At the r²SCAN molecular dynamics level, one impact of a neutral 50 eV Ar atom on α-cristobalite SiO2(101) with 4.9 OCH3 per nm² (incident along the normal, on a line that passes 2.00 Å from H 1.9 Å above the top and 1.51 Å from H 0.6 Å above the top, slab at 0 K, depths below the host's highest atom, negative above it) (remark: the slab is thin for this impact; one trajectory, not a mean) shows a depth of the projectile (at 26.2 fs) of -0.20 Å, a depth of the projectile (at 30.6 fs) of 0.44 Å, a depth of the projectile (at 49 fs) of 3.00 Å, a depth of the projectile (at 68.4 fs) of 5.21 Å, a depth of the projectile (at 117.7 fs) of 4.02 Å and a depth of the projectile (at 253.4 fs) of 4.02 Å.

At the HSE06 on r²SCAN geometries level, an added Ir atom in a-MgAl2O4 (charge +3, Fermi level at mid-gap, mean over cells' lowest sites) (remark: not checked against measurements; a learned potential made the glass) shows a solution energy (against a free Ir atom) of -1.49 eV.

According to HSE06 on r²SCAN+rVV10 geometries, an unsupported (-201) thin film of β-phase (C2/m) Ga2O3 with a thickness of 4 cation layers (indexed on a 12.2 × 3.0 × 5.8 Å cell, bare) (remark: this method missed its lab check; the k-mesh can miss a band edge) has an ionisation energy (from the bulk band edge, mean of both faces) of 8.90 eV.

At the r²SCAN+rVV10//rev-vdW-DF2 level, the elementary step H2O* → OH* + H* on EtCp-covered Ir(211) (1.6 EtCp nm⁻²) (1.82 nm² cell) (remark: not checked against measurements) shows a reaction energy (each species adsorbed separately) of -0.87 eV.

According to r²SCAN+rVV10, one CH4 molecule on a suspended 1H-MoS2 monolayer with a nanopore of one ring, three Mo and three S columns missing (remark: r2SCAN+rVV10 missed its lab check on the few such cases measured; the empty sheet may be in a higher spin state; one such state, which may not be the lowest) has an energy relative to the free gas (chemisorbed) of -0.59 eV.

At the HSE06 hybrid DFT level, a magnesium-on-zinc substitution complexed with a copper-on-zinc substitution in ZnO (zinc oxide) (charge 0, spin 1/2, about C1 symmetry, nucleus: O with 3 Zn at 1.96 to 1.97 Å and 1 Cu at 1.99 Å, 1.99 Å from the atom with the most spin) shows an isotropic ¹⁷O hyperfine coupling a of -6.58 MHz, an axial ¹⁷O hyperfine coupling b (A∥ = a + 2b) of -5.53 MHz, a quadrupole coupling eQVzz/h of ¹⁷O of -0.77 MHz, a field-gradient asymmetry η of 0.67, a net spin on the atom (in its Voronoi cell) of 0.027 electrons and a net s spin on the atom (in its PAW sphere) of 0.001 electrons.

At the PBEsol on rescaled r²SCAN geometries level, the Ta_Mo + O_i defect complex in cubic Mo (molybdenum) [Im-3m, no. 229] (108-site supercell, 1.94 Å apart, sharing 3 host neighbours, O beside 4 Mo) (remark: not checked against measurements) shows a binding energy (positive if they attract) of -0.013 eV.

According to harmonic transition-state theory on RPBE//rev-vdW-DF2, the reaction TiI4* → TiI3* + I* on Al-terminated γ-TiAl(110) precovered with 17.5 Al per nm² (1.37 nm² cell) (remark: an adsorbed state may be short-lived; it may split as it lands; may be too fast, as any rise to the separated fragments isn't counted; DFT didn't follow the whole path) has a log10 of the forward rate constant in s⁻¹ (200 °C) of 12.0, a log10 of the forward rate constant in s⁻¹ (300 °C) of 12.1 and a log10 of the forward rate constant in s⁻¹ (400 °C) of 12.1.

According to optB86b-vdW on r²SCAN geometries, Re migration by the vacancy mechanism in Ni2Si [Pnma] (on Ni's site, paired with a vacancy of Ni, axes b < a < c) (remark: not checked against measurements) has a solute-vacancy binding energy (positive if they attract) of 0.12 eV.

According to DFT-LDA, lanthanum-doped, cation-deficient Zn0.67Mg0.33O, hexagonal BN-like polymorph with planarity enforced, 4.17% dopant and 2.08% compensating vacancies on cation sites (stress-free, one quasi-random Zn29Mg16La2O48 cell) (remark: not checked against measurements) has an energy relative to the wurtzite phase of 40.5 meV per formula unit.

According to r²SCAN+rVV10, the 8-formula-unit KTaO3 perovskite supercell with 2 Na substituted for K (one quasi-random cell, stress-free, space group P4/mmm) (remark: not checked against measurements; its symmetry isn't settled) has an effective coordination number of K of 12.0, a largest displacement of K from its ideal site of 0.00 Å, a mean bond length of Ta of 1.985 Å, a shortest bond of Ta of 1.977 Å, an effective coordination number of Ta of 6 and a largest displacement of Ta from its ideal site of 0.01 Å.

According to rev-vdW-DF2//r²SCAN+rVV10, the etch step *OH + *OH → *O + H2O(g) (H2O forming from OH and a neighbouring OH; once the site has reacted with 2 HF) on bare monoclinic ZrO2(001) (1.07 nm² cell) (remark: not checked against measurements; a better way to the gas may need less; the initial surface may have a lower form; the surface is metastable, as it has a lower form) has an overall barrier (largest rise from any state to a later one, desorption included) of 2.10 eV.

According to r²SCAN+rVV10, Mn-substituted ZnO in the zinc blende structure, with a Mn cation site fraction of 8.33% (stress-free, one quasi-random Zn44Mn4O48 cell) has an effective coordination number of Zn of 4.0, a mean bond length of Zn of 1.967 Å, an effective coordination number of Mn of 4.0, a mean bond length of Mn of 2.029 Å, an effective coordination number of O of 4.0 and a mean bond length of O of 1.971 Å.

At the r²SCAN molecular dynamics level, the recoil ejection of GeBr from the surface of initially bare Ge(100), with buckled dimers (p(2×2)), then modified (added HBr: 0.8 per nm²) (kick along the outward normal to the group GeBr as a whole, which has 3 Ge-Ge bonds to the surface and whose Ge lies 2.23 Å below the highest atom, 1.28 nm² cell at 0 K, one trajectory after a recoil of 7.327 eV) shows a magnetic moment within the GeBr's atomic spheres (at 181.19 fs) of 0.24 μB, a magnetic moment within the GeBr's atomic spheres (at 225.19 fs) of 0.35 μB and a magnetic moment within the GeBr's atomic spheres (at 275.79 fs) of 0.36 μB.

According to r²SCAN+rVV10//rev-vdW-DF2, MoF5/Si-terminated Mo3Si(110) with an H precoverage of 14.8 nm⁻² (1.35 nm² cell) (remark: the same calculation in rev-vdW-DF2 missed its lab check on clean surfaces; the layer rearranges into a higher form than its reference, and a lower one may exist; it may split as it lands) has an adsorption energy (negative if bound) of -3.18 eV.

At the RPBE on r²SCAN+rVV10 geometries level, a shorted capacitor of monoclinic (P21/c) Hf0.5Zr0.5O2 (001) between Ni(001) electrodes (8 cation planes thick, ordered alloy, clamped to the polar phase's lattice, twofold axis a along the polar phase's long axis, fcc Ni strained to fit the film, abrupt single-domain model) (remark: the same calculation in HSE06 missed its lab check) shows an electron barrier (mean of both interfaces) of 1.12 eV and a hole barrier (mean of both interfaces) of 2.80 eV.

According to HSE06 hybrid DFT, the nitrogen dangling bond with two Si back-bond neighbors near the interface between nitrided SiO2 and Si(110) (0.3 Å into the amorphous SiO2 from interface 2, total charge 0, reaction: N-H → bare N + H on a nearby anion) (remark: one path at one site in one model; the end is hardly a minimum; not checked against measurements) has a reverse barrier of 0.03 eV and a reaction energy (final less initial state) of 2.29 eV.

According to r2SCAN meta-GGA, As-site-doped GaAs (F-43m) with 6.9×10²⁰ Sn atoms per cm³ (3.12% of that sublattice) (periodic array of neutral dopants, at the undoped r2SCAN lattice, no spin-orbit coupling) (remark: the same calculation in HSE06 missed its lab check) has a computed change in the band gap (undoped host with as many holes in jellium) of 0.006 eV, a rise of the absorption edge (undoped host with as many holes in jellium) of 0.422 eV, an optical effective mass (undoped host with as many holes in jellium) of 0.411 m_e and a unscreened plasma energy (undoped host with as many holes in jellium) of 1.52 eV.

According to PBEsol on HSE06 geometries, a manganese-on-hafnium substitution in HfZrO4 (HZO) [Pc, no. 7] (polar orthorhombic phase, Hf and Zr in alternate (001) planes, charge 0, spin 3/2, about C1 symmetry, nucleus: Mn with 6 O at 1.85 to 2.06 Å, part of the defect and with the most spin) has a net spin on the atom (in its Voronoi cell) of 2.783 electrons.

According to r²SCAN + Landauer transport, S at the (11-23)[1-100] symmetric tilt grain boundary in hcp Ru (substituting for Ru, 3.63 solute atoms per nm²) (remark: this method missed its lab check on pure metals' clean boundaries; the solute changed the boundary's structure; may not be converged) has a specific resistance added to the clean boundary's of 0.228 fΩ m², a specific resistance of 0.878 fΩ m², a mean electron reflection probability of 60.4 % and a Landauer conductance per area of 0.6888 ×10¹⁵ S/m².

According to ωB97X-D3(BJ), the transition state of the gas-phase oxidative addition Ru(chd)(CO)2 + H2S → RuH(chd)(SH)(CO)2 (singlet path; chd: 1,3-cyclohexadiene) has a S-H distance (breaking bond) of 1.81 Å, a S-H Mayer bond order (breaking bond) of 0.32, a Ru-S distance (forming bond) of 2.45 Å, a Ru-S Mayer bond order (forming bond) of 0.74, a Ru-H distance (forming bond) of 1.62 Å and a Ru-H Mayer bond order (forming bond) of 0.57.

At the RPBE on r²SCAN geometries level, gallium diffusing interstitially in hexagonal Ti3SiC2 (titanium silicon carbide) [P63/mmc, no. 194] (remark: not checked against measurements) shows a migration barrier (within the (001) plane) of 0.30 eV, a upper bound on the migration barrier (in all three dimensions) of 8.49 eV and a solution energy at the highest saddle (against bulk Ga) of 1.44 eV.

At the r²SCAN on r²SCAN+rVV10 geometries level, a free-standing (101) film of 6 cation layers cut from anatase (I41/amd) TiO2 (2×1 cell, bare, doped with 1 Al for Ti and 1 interstitial H per 39 Å² cell, dopants in the second cation layer) (remark: not checked against measurements) shows a solution energy (taking up corundum and H2O and giving off rutile TiO2) of 0.031 eV per Al and a change on doping in the vacuum-level step (face near the dopants minus far face) of -0.12 eV.

At the HSE06 hybrid DFT level, Ge on La's site next to interstitial O in hexagonal La2O3 [P-3m1] (in its lowest form at each charge) (remark: not checked against measurements) shows a relaxation volume (charge -1, Fermi level at the valence band top) of 8.7 Å³, a relaxation volume (charge -1, Fermi level at the conduction band bottom) of 7.9 Å³, a slope of the formation energy with tensile biaxial strain in the (001) plane (charge -1, Fermi level at the valence band top) of 78 meV/%, a slope of the formation energy with tensile strain under uniaxial stress along [100] (charge -1, Fermi level at the valence band top, minimum over orientations) of 4 meV/% and a slope of the formation energy with tensile strain under uniaxial stress along [100] (charge -1, Fermi level at the valence band top, maximum over orientations) of 18 meV/%.